L12 NiAu3(111) surface, 6.8 Å thick by EAM (force field) → surface energy per unit area 1.04 J/m2
InGaBP3(11-20) surface in P3m1, No. 156, 7.5 Å thick by PBE+D3 (remark: doubtful: it includes the strain energy of another functional's geometry) → surface energy per unit area 0.47 J/m2
bcc molybdenum(001) surface, 9.5 Å thick by GGA-PBE → surface energy per unit area 3.17 J/m2 [experimental value: Mo (bcc, Im-3m): mean surface energy 2.2 J/m²]
Pb3SeTe2(11-20) surface in P-3m1, No. 164, 6.8 Å thick by GGA-PBE → surface energy per unit area 0.43 J/m2
ZrTiN2 in R-3m, (10-10) surface, 3.6 Å film by RPBE (remark: doubtful: it includes the strain energy of another functional's geometry) → surface energy per unit area 2.45 J/m2
CoNiSi4 in P4/mmm, (101) surface, 9.2 Å film by LDA (remark: doubtful: it includes the strain energy of another functional's geometry) → surface energy per unit area 1.68 J/m2
CrCdSTe(11-20) surface in P3m1, No. 156, 7.6 Å thick by GGA-PBEsol → surface energy per unit area 0.35 J/m2
CdZn2S2Se(100) surface in Imm2, No. 44, 4.0 Å thick by GGA-PBE → surface energy per unit area 0.26 J/m2
elemental iron (Fe) in Fm-3m, No. 225, (001)-oriented surface, 6.8 Å thick by MEAM (force field) → surface energy per unit area 2.35 J/m2 [experimental value: Fe (Im-3m): mean surface energy 2.1 J/m² (generally measured just below the melting point)]
TiCrC2 in R-3m, (11-20) surface, 5.9 Å film by GGA-PBEsol (remark: doubtful) → surface energy per unit area 3.11 J/m2
t-zirconium oxide(100) surface, 3.6 Å thick by optB88-vdW → surface energy per unit area 1.20 J/m2 [experimental value: ZrO2 (tetragonal, P42/nmc): mean surface energy 0.9 J/m² (nanostructure, surface enthalpy, nanocrystalline samples, area from XRD crystallite size, oxide melt solution calorimetry)]
galena (lead sulphide) in Fm-3m, No. 225, (110)-oriented surface, 12.5 Å thick by GGA-PBE (remark: doubtful: it includes the strain energy of another functional's geometry) → surface energy per unit area 0.38 J/m2